Crystal  Symmetry  Case  Method  Remark  Result
α-cristobalite SiO2(101) with 4.9 single silanols per nm²  -  band of the O-H stretch of OH bonded to Ga (2 modes per cell) at the reacting site before the step Ga-O-H* + HfCl4 → Ga-O-HfCl3* + HCl (earlier: GaMe3 binds at O-H and loses Me as CH4, then H2O replaces the grafted group's Me with OH, releasing CH4 (twice)), 1.6 nm² cell  r2SCAN+rVV10  such values missed their lab check in r2SCAN+rVV10  harmonic vibrational frequency (intensity-weighted average) 3820 cm^-1; band position with Morse anharmonic correction 3635 cm^-1; harmonic wavenumber after deuteration (H → D) 2782 cm^-1
GaSb  -  vacancy–silicon complex (V$_{\mathrm{Sb}}$–Si$_{\mathrm{Sb}}$), charge +2, Cs symmetry, local vibrational mode: the 3rd highest of 3, mainly a stretch of Ga-Si  r²SCAN  -  harmonic vibrational frequency 319 cm^-1; harmonic mode frequency ω (64-site supercell, Brillouin zone sampled at one point) 320 cm^-1; harmonic wavenumber for ²⁸Si → ³⁰Si isotopic substitution at the Si atom of the defect 311 cm^-1
β-Si$_3$N$_4$(0001) covered with OH (6.0 nm⁻²) and NH (6.0 nm⁻²)  -  band of the N-H stretch of weakly hydrogen-bonded NH bonded to two Si (one mode per cell) at the reacting site after the step O-H* + HfCl4 → O-HfCl3* + HCl, slab model with a cell area of 1.5 nm²  rev-vdW-DF2  such values missed their lab check in r2SCAN+rVV10; the product may have lower forms  harmonic frequency 3378 cm^-1
HfO$_2$  Pca2$_1$, no. 29  scandium–nitrogen complex (Sc$_{\mathrm{Hf}}$–N$_{\mathrm{O}}$), charge +3, at a 3-fold site of O, C1 symmetry, local vibrational mode: the 2nd highest of 2, an asymmetric O-N-O stretch  HSE06 at r2SCAN's lattice  its lab check passed, but had no case like this  harmonic vibrational frequency 1023 cm^-1
W(110) bearing 0.5 ML O at threefold hollow sites in a (2×1) arrangement  -  band of the rock of CH3 bonded to Si (mixed with the antisymmetric Si-C stretch of CH3 bonded to Si; the 2nd highest in wavenumber of 3 such; 2 modes per cell) at the reacting site after the step SiMe3(NMe2) → SiMe3* + NMe2*, slab model with a cell area of 1.1 nm²  GGA-PBEsol  such values missed their lab check in r2SCAN+rVV10; the product may have lower forms  harmonic vibrational frequency (intensity-weighted average) 735 cm^-1
monoclinic ZrO$_2$  -  silicon–germanium complex (Si$_{\mathrm{Zr}}$–Ge$_{\mathrm{Zr}}$), charge -2, C1 symmetry, local vibrational mode: the highest of 3  HSE06 at r2SCAN's lattice  its lab check passed, but had no case like this; the structure may be metastable in r2SCAN  harmonic vibrational frequency 937 cm^-1
CuAu-type In$_{0.5}$Ga$_{0.5}$As  -  zinc–silicon complex (Zn$_{\mathrm{Ga}}$–Si$_{\mathrm{In}}$), In and Ga in alternate (001) planes (the real alloy is mostly random), charge 0, C1 symmetry, local vibrational mode: the 2nd highest of 3  HSE06 at r2SCAN's lattice  -  harmonic mode frequency ω (64-site supercell, Brillouin zone sampled at one point) 363 cm^-1
InP  -  hydrogen–vacancy complex (H$_{\mathrm{i}}$–V$_{\mathrm{P}}$), charge 0, C2v symmetry, local vibrational mode: the 2nd highest of 3, a bend or wag of H across its bonds to In and In  r²SCAN  the cell may be too small; may depend on the cell's size and k-points  harmonic vibrational frequency 668 cm^-1; ω$_{harm}$ (defect H → D) 475 cm^-1
GaN(10$\bar{1}$0), clean surface  -  band of the symmetric C-H stretch of CH3 bonded to N (2 modes per cell) at the reacting site after the step SiMe3(NMe2) → SiMe3* + NMe2*, slab model with a cell area of 1.0 nm²  r2SCAN+rVV10  the product may have lower forms  harmonic vibrational frequency (intensity-weighted average) 2916 cm^-1; band position with Morse anharmonic correction 2778 cm^-1; harmonic wavenumber after deuteration (H → D) 2090 cm^-1
amorphous InGaZnO$_4$ with a surface OH density of 6.9 nm⁻²  -  band of the C-C stretch of CH3 bonded to C (mixed with the O-C stretch of CH bonded to two C and O; the lower in wavenumber of 2 such; one mode per cell) at the reacting site after the step O-AlMe(OiPr)* + H2O → O-Al(OH)(OiPr)* + CH4 (earlier: AlMe2(OiPr) monomer binds at O-H and loses Me as CH4), slab model with a cell area of 1.2 nm²  r2SCAN+rVV10  such values missed their lab check in r2SCAN+rVV10; one small patch, and a learned potential made the glass; the product may have lower forms  harmonic frequency 841 cm^-1; harmonic wavenumber after deuteration (H → D) 730 cm^-1
GaAs  -  silicon–nitrogen complex (Si$_{\mathrm{As}}$–N$_{\mathrm{As}}$), charge -1, Cs symmetry, local vibrational mode: the highest of 6  r²SCAN  -  harmonic vibrational frequency 466 cm^-1; harmonic mode frequency ω (64-site supercell, Brillouin zone sampled at one point) 471 cm^-1; harmonic LVM frequency (defect nitrogen as ¹⁵N instead of ¹⁴N) 452 cm^-1
clean Cu(110) surface  -  band of the rock of CH3 bonded to N (mixed with the antisymmetric N-C stretch of CH3 bonded to N; the 4th highest in wavenumber of 4 such; one mode per cell) at the reacting site after the step SiMe3(NMe2) → SiMe3* + NMe2*, slab model with a cell area of 1.1 nm²  r2SCAN+rVV10  such values missed their lab check in r2SCAN+rVV10; the product may have lower forms  harmonic frequency 1040 cm^-1; harmonic wavenumber after deuteration (H → D) 815 cm^-1
(2×2)-O/Ru(0001), 0.25 ML in hcp hollow sites  -  band of the C-H stretch of CH bonded to two C and Pt (the lower in wavenumber of 2 such; one mode per cell) at the reacting site after the step Pt(MeCp)Me3 → Pt(MeCp)Me2* + Me*, slab model with a cell area of 1.0 nm²  r2SCAN+rVV10  such values missed their lab check in r2SCAN+rVV10; the product may have lower forms  harmonic frequency 3001 cm^-1; band position with Morse anharmonic correction 2852 cm^-1; harmonic wavenumber after deuteration (H → D) 2223 cm^-1
diamond(111), with one H on each top C atom  -  band of the torsion of CH3 bonded to N (mixed with the skeletal bend at Hf bonded to C and three N; Hf-N stretch of N bonded to two C and Hf; the lower in wavenumber of 2 such; one mode per cell) at the reacting site after the step C-H* + Hf(NMe2)4 → C-Hf(NMe2)3* + HNMe2, 0.9 nm² cell  rev-vdW-DF2  the product may have lower forms; less sure, as it couples to atoms that were held  harmonic frequency 291 cm^-1
4H-SiC(0001) with one Si–OH bond at every outermost Si atom  -  band of the Si-O stretch of OH bonded to Si (the lower in wavenumber of 2 such; 10 modes per cell) at the reacting site before the step O-H* + HfCl4 → O-HfCl3* + HCl, slab model with a cell area of 1.0 nm²  rev-vdW-DF2  an idealized termination  harmonic vibrational frequency (intensity-weighted average) 819 cm^-1
clean Mo(110) surface  -  band of the antisymmetric deformation of CH3 bonded to three Mo (the higher in wavenumber of 2 such; one mode per cell) at the reacting site after the step OMe* → O* + CH3* (earlier: OMe is adsorbed alone), slab model with a cell area of 1.1 nm²  r2SCAN+rVV10  such values missed their lab check in r2SCAN+rVV10; the product may have lower forms  harmonic frequency 1399 cm^-1; harmonic wavenumber after deuteration (H → D) 1011 cm^-1
sapphire (Al$_2$O$_3$)  -  gallium–carbon complex (Ga$_{\mathrm{Al}}$–C$_{\mathrm{O}}$), charge +3, C1 symmetry, local vibrational mode: the highest of 2  PBEsol at r2SCAN's lattice  its lab check passed, but had no case like this  harmonic vibrational frequency 1048 cm^-1
anatase TiO$_2$  I4$_1$/amd, no. 141  hydrogen–yttrium complex (H$_{\mathrm{i}}$–Y$_{\mathrm{Ti}}$), charge 0, C1 but nearly Cs symmetry, local vibrational mode: the highest of 2, mainly a stretch of O-H  HSE06 at r2SCAN's lattice  -  harmonic vibrational frequency 3701 cm^-1
ZnSe  -  nitrogen incorporated on the selenium sublattice (N$_{\mathrm{Se}}$), charge -1, Td symmetry, local vibrational mode: the only one, 3-fold degenerate  r²SCAN  -  harmonic vibrational frequency 545 cm^-1; harmonic mode frequency ω (64-site supercell, Brillouin zone sampled at one point) 546 cm^-1; harmonic LVM frequency (defect nitrogen as ¹⁵N instead of ¹⁴N) 528 cm^-1
clean Ir(111) surface  -  band of the in-plane vibration of H bonded to three Ir (the higher in wavenumber of 2 such; one mode per cell) at the reacting site before the step OMe* + H* → MeOH (earlier: MeOH dissociates at a bond to H), slab model with a cell area of 1.0 nm²  rev-vdW-DF2  such values missed their lab check in r2SCAN+rVV10  harmonic frequency 652 cm^-1
α-quartz GeO$_2$  P3$_1$21, no. 152  hydrogen–hydrogen complex (H$_{\mathrm{i}}$–H$_{\mathrm{i}}$), charge 0, C2 symmetry, local vibrational mode: the highest of 5, mainly a stretch of H-H  RPBE at r2SCAN's lattice  -  harmonic vibrational frequency 4413 cm^-1
uncovered hexagonal La$_2$O$_3$(0001)  -  band of the Hf-Cl stretch of Cl bonded to Hf and La (one mode per cell) at the reacting site after the step HfCl4 → HfCl3* + Cl*, slab model with a cell area of 1.2 nm²  r2SCAN+rVV10  such values missed their lab check in r2SCAN+rVV10; other bonds also changed, which the equation doesn't show; the product may have lower forms  harmonic frequency 311 cm^-1
otherwise H-covered Si(001)-2×1  -  band of the Si-Cl stretch of Cl bonded to Si (2 modes per cell) at the reacting site after the step SiH2Cl2(g) → SiH2Cl* + Cl* (at the two atoms of one dimer (bare Si and bare Si)), 2.4 nm² cell  rev-vdW-DF2  the product may have lower forms  harmonic vibrational frequency (intensity-weighted average) 515 cm^-1
bare buckled-dimer Ge(100)-p(2×2) surface  -  band of the Ge-Cl stretch of Cl bonded to Ge (2 modes per cell) at the reacting site after the step MoO2Cl* → MoO2* + Cl* (earlier: MoO2Cl2 dissociates at its bond to Cl), slab model with a cell area of 1.3 nm²  rev-vdW-DF2  the product may have lower forms  harmonic vibrational frequency (intensity-weighted average) 367 cm^-1